Calculated properties

1. PdSeO3, H substituting for O (3-fold site) in a sheet, 1 in 18: r2SCAN meta-GGA substitutional energy 2.30 eV